First-principles data

Ge2 Sc2 Te5 (space group P-3m1), +1% biaxial strain parallel to (11-20), zero out-of-plane strain by LDA (remark: doubtful) => CBM effective mass 0.45 m0
bismuth tungstate (space group Cmce) by GGA-PBEsol (remark: doubtful) => CBM effective mass 0.32 m0
ordered Sc₀.₈In₀.₂N (space group Immm), ε = +2.4% along [001], all other strain components zero by LDA => CBM effective mass 0.29 m0
C4 Ge3 Ti1 (space group P3m1) by LDA => CBM effective mass 0.47 m0